p(2×1)-O/Mo(110) (0.5 ML, threefold hollow), surface O atom (bonded to 3 Mo, and to Ta of the adsorbate; 0.4 Å above the adsorbate-free surface's top heavy atom; one of 2 alike) beside reacted Ta(NMe2)5 (split into C8H24N4Ta (on Mo and O) and C2H6N (on Mo)), adsorbate coverage of 0.89 per nm² by r2SCAN+rVV10 (remark: other products may be lower) → distance from O to its nearest bonded Mo neighbour 2.08 Å, d_max(O–Mo) 2.30 Å, O–Ta(ads) bond length 2.18 Å